Calculated properties

Calculations on AgNi$_{3}$In (space group C2/m, #12) with DFT (PBEsol) yield a near-Fermi-level density of states (DOS, window half-width ≈ 0.4 eV) of 1.042 states/eV per atom and a maximum local spin moment of 0.000 μ_B.
With r2SCAN meta-GGA, we obtain for Fe$_{3}$Ga (space group Cmcm, #63) a near-Fermi-level density of states (DOS, window half-width ≈ 0.4 eV) of 0.579 states/eV per atom, a spin polarisation in the vicinity of the Fermi level of -41.74 % and a maximum local spin moment of 2.511 μ_B. Experimentally, Fe3Ga (Fm-3m) has an ordered moment of 2.18 μB (for Fe, 298 K, site D).
With OFR2, we obtain for $\mathrm{Cd_{Au}}$ in Ca$_{2}$Pd$_{3}$AuSi$_{4}$ (space group P$\bar{4}$m2, #115) (1 out of 4) a near-Fermi-level density of states (DOS, window half-width ≈ 0.4 eV) of 0.454 states/eV per atom.
Calculations on Pd substituting for Pt (site 3 of 4) in Sc2Pt9Bi (space group P4/mmm) (1 in 18) with r2SCAN meta-GGA yield a near-Fermi-level density of states (DOS, window half-width ≈ 0.4 eV) of 0.489 states/eV per atom.
With DFT (PBEsol), we obtain for In$_{5}$N$_{2}$PAs$_{2}$ (space group Cm, #8) a near-Fermi-level density of states (DOS, window half-width ≈ 0.4 eV) of 0.052 states/eV per atom.
With LAK, we obtain for Sc substituting for Zr in ZrNbV4 (space group F-43m) (1 in 4) a near-Fermi-level density of states (DOS, window half-width ≈ 0.4 eV) of 1.740 states/eV per atom.
With DFT (PBEsol), we obtain for neutral $\mathrm{V_{Ba}}$ in Ba$_{2}$Au$_{4}$Ga$_{3}$Sn (space group P$\bar{4}$m2, #115) (30-site supercell) a near-Fermi-level density of states (DOS, window half-width ≈ 0.4 eV) of 0.470 states/eV per atom.
Calculations on SrCu2O3 (space group Pmmn) with SOGGA yield a near-Fermi-level density of states (DOS, window half-width ≈ 0.4 eV) of 0.300 states/eV per atom.
Calculations on neutral $\mathrm{Ag_{Sn}}$ (site 2 of 2) in AgSn$_{2}$Sb$_{3}$ (space group Cc, #9) (36-site supercell) with DFT (PBEsol) yield a near-Fermi-level density of states (DOS, window half-width ≈ 0.4 eV) of 0.281 states/eV per atom.
Calculations on Pt$_{3}$Cu$_{17}$AuZn$_{3}$ (space group C2, #5) with rev-vdW-DF2 yield a near-Fermi-level density of states (DOS, window half-width ≈ 0.4 eV) of 0.346 states/eV per atom.
With DFT (PBEsol), we obtain for $\mathrm{Pd_{Ag}}$ (next to 9 Ag and 3 Cu) in CoAg$_{4}$Cu$_{3}$ (space group P3m1, #156) (with 6.25% palladium) a near-Fermi-level density of states (DOS, window half-width ≈ 0.4 eV) of 0.522 states/eV per atom, a spin polarisation in the vicinity of the Fermi level of -40.93 %, a M$_{tot}$ per cell of 6.347 μ_B and a maximum local spin moment of 1.691 μ_B.
Calculations on HfTi$_{2}$N$_{3}$ (space group C2/m, #12) with DFT (PBEsol) yield a near-Fermi-level density of states (DOS, window half-width ≈ 0.4 eV) of 0.383 states/eV per atom.
With r2SCAN meta-GGA, we obtain for $\mathrm{Br_{Cl}}$ in rubidium hexachlorotechnetate(IV) (space group Fm$\bar{3}$m, #225) (1 out of 24) a near-Fermi-level density of states (DOS, window half-width ≈ 0.4 eV) of 0.868 states/eV per atom.
With HSE06 hybrid DFT, we obtain for $\mathrm{Sb_{Ge}}$ (site 12 of 13) in SnGe$_{13}$ (space group P1, #1) (1 out of 26) a near-Fermi-level density of states (DOS, window half-width ≈ 0.4 eV) of 0.181 states/eV per atom.
With PBEsol+SOC, we obtain for Li$_{2}$UN$_{2}$ (space group P$\bar{3}$m1, #164) (remark: doubtful) a near-Fermi-level density of states (DOS, window half-width ≈ 0.4 eV) of 0.822 states/eV per atom, a maximum local spin moment of 1.103 μ_B and a highest atom-resolved orbital moment m$_{L}$ in absolute value of 1.322 μ_B.
With DFT (PBEsol), we obtain for a neutral Pd interstitial in Y3Pd2 (space group R-3) (30-atom cell) a near-Fermi-level density of states (DOS, window half-width ≈ 0.4 eV) of 0.906 states/eV per atom.
With r2SCAN-L, we obtain for In$_{2}$Ga$_{6}$As$_{6}$BiP (space group Pm, #6) a near-Fermi-level density of states (DOS, window half-width ≈ 0.4 eV) of 0.057 states/eV per atom.
With SOGGA, we obtain for $\mathrm{Mn_{V}}$ in VRh (space group P4/mmm, #123) (1 out of 16) a near-Fermi-level density of states (DOS, window half-width ≈ 0.4 eV) of 1.024 states/eV per atom.
Calculations on HfZr$_{6}$In (space group P4/mmm, #123) with HSE06 hybrid DFT yield a near-Fermi-level density of states (DOS, window half-width ≈ 0.4 eV) of 0.917 states/eV per atom.
With r2SCAN+D3(BJ)-ATM, we obtain for Ti3Mo13 (space group Amm2) a near-Fermi-level density of states (DOS, window half-width ≈ 0.4 eV) of 0.600 states/eV per atom.
With DFT (PBEsol), we obtain for neutral $\mathrm{H_{i}}$ in SrCoSeO$_{6}$ (space group P312, #149) (27-site supercell) a near-Fermi-level density of states (DOS, window half-width ≈ 0.4 eV) of 0.382 states/eV per atom, a spin polarisation in the vicinity of the Fermi level of -59.23 %, a M$_{tot}$ per cell of 2 μ_B and a maximum local spin moment of 0.524 μ_B.
Calculations on Zr$_{4}$Co$_{3}$Rh$_{3}$Ni$_{6}$ (space group Fmmm, #69) with BEEF-vdW yield a near-Fermi-level density of states (DOS, window half-width ≈ 0.4 eV) of 0.810 states/eV per atom, a spin polarisation in the vicinity of the Fermi level of -38.19 % and a maximum local spin moment of 1.040 μ_B.
Calculations on Ba substituting for Eu in EuPt4In (space group F-43m) (1 in 4) with TASK yield a near-Fermi-level density of states (DOS, window half-width ≈ 0.4 eV) of 1.213 states/eV per atom, a spin polarisation in the vicinity of the Fermi level of 74.59 %, a M$_{tot}$ per cell of 20.07 μ_B and a maximum local spin moment of 6.445 μ_B.
With rev-vdW-DF2+SOC, we obtain for CeCuOS (space group P4/nmm, #129) a near-Fermi-level density of states (DOS, window half-width ≈ 0.4 eV) of 1.431 states/eV per atom, a maximum local spin moment of 0.835 μ_B and a highest atom-resolved orbital moment m$_{L}$ in absolute value of 0.756 μ_B.
Calculations on $\mathrm{Ga_{Pt}}$ (10-fold site) in Pt$_{8}$Al$_{21}$ (space group I4$_{1}$/a, #88) (1 out of 16) with r2SCAN-L yield a near-Fermi-level density of states (DOS, window half-width ≈ 0.4 eV) of 0.225 states/eV per atom.
With HSE06 hybrid DFT, we obtain for Ir substituting for V in a sheet of PdV2Te6 (1 in 6) a near-Fermi-level density of states (DOS, window half-width ≈ 0.4 eV) of 0.238 states/eV per atom, a spin polarisation in the vicinity of the Fermi level of -3.08 %, a M$_{tot}$ per cell of 7.953 μ_B and a maximum local spin moment of 2.068 μ_B.
Calculations on RuIr3 (space group P4/mmm) with DFT-LDA yield a near-Fermi-level density of states (DOS, window half-width ≈ 0.4 eV) of 0.923 states/eV per atom.
With vdW-DF3-opt2, we obtain for $\mathrm{Sb_{Se}}$ (site 3 of 4) in HfZr$_{2}$TaSe$_{8}$ (space group P2/m, #10) (1 out of 16) a near-Fermi-level density of states (DOS, window half-width ≈ 0.4 eV) of 0.292 states/eV per atom.
Calculations on a neutral N interstitial in LaPd4P2 (space group P42/mnm) (28-atom cell) with BEEF-vdW yield a near-Fermi-level density of states (DOS, window half-width ≈ 0.4 eV) of 0.541 states/eV per atom.
With r2SCAN meta-GGA, we obtain for neutral $\mathrm{Ni_{Pt}}$ in PtNiCu$_{6}$ (space group C2/m, #12) (32-site supercell) a near-Fermi-level density of states (DOS, window half-width ≈ 0.4 eV) of 0.533 states/eV per atom.
With r2SCAN meta-GGA, we obtain for ReFeP (space group Pnma, #62) a near-Fermi-level density of states (DOS, window half-width ≈ 0.4 eV) of 0.469 states/eV per atom.
Calculations on $\mathrm{Cu_{Ru}}$ in CaNiRuGe$_{2}$ (space group I$\bar{4}$m2, #119) (1 out of 5) with r2SCAN meta-GGA yield a near-Fermi-level density of states (DOS, window half-width ≈ 0.4 eV) of 0.452 states/eV per atom.